Computed values

With HISS+SOC, we obtain for Hf3Ru2Ni (P4/mmm) (on the lattice of Hf3Ru2Ir) a density of states within about 0.2 eV of the Fermi level of 0.439 states/eV per atom.

Calculations on SrRh3Zn2 (P6/mmm) with rMS-RPBEl yield a density of states within about 0.2 eV of the Fermi level of 1.033 states/eV per atom.

With HISS+SOC, we obtain for hexagonal ordered Mg0.5Zn1.5Cu (P6/mmm) a density of states within about 0.2 eV of the Fermi level of 0.217 states/eV per atom.

Calculations on rhombohedral Fe3Cd2Si (R-3m) with r2SCAN+SOC yield a density of states within about 0.2 eV of the Fermi level of 0.589 states/eV per atom, a largest spin moment on one atom of 2.631 μB and a largest orbital moment on one atom, in size of 0.049 μB.

Calculations on tetragonal Ag2RhMg3 (P4/mmm) with DFT-LDA yield a density of states within about 0.2 eV of the Fermi level of 0.287 states/eV per atom, a shear modulus (Hill average) of 44.02 GPa, a Young's modulus (Hill average) of 114.3 GPa, an elastic constant C11 of 144.2 GPa, an elastic constant C12 of 69.34 GPa and an elastic constant C13 of 80.29 GPa.

With r2SCAN+D3(BJ)-ATM, we obtain for AuAlF6 (R-3) (remark: doubtful: a missing or small moment may come from starting with too little spin, or none) a density of states within about 0.2 eV of the Fermi level of 1.282 states/eV per atom.

Calculations on TaNbS2Se2 (P3m1) with rVV10 yield a density of states within about 0.2 eV of the Fermi level of 0.898 states/eV per atom.

Calculations on MoSi2-type PdTi2 (I4/mmm) with DFT-LDA yield a density of states within about 0.2 eV of the Fermi level of 0.607 states/eV per atom and a mean Fermi velocity of 4.296 10⁵ m/s.

Calculations on Sc4Ir2Au (R-3m) with HISS yield a density of states within about 0.2 eV of the Fermi level of 0.414 states/eV per atom.

With BEEF-vdW, we obtain for trigonal Nb3TaC2P2 (P3m1) a density of states within about 0.2 eV of the Fermi level of 0.343 states/eV per atom.

With HSE, we obtain for CrB-type ZrAl (Cmcm) a density of states within about 0.2 eV of the Fermi level of 0.490 states/eV per atom.

With optB88-vdW, we obtain for rhombohedral V2MoS6 (R-3) a density of states within about 0.2 eV of the Fermi level of 0.637 states/eV per atom.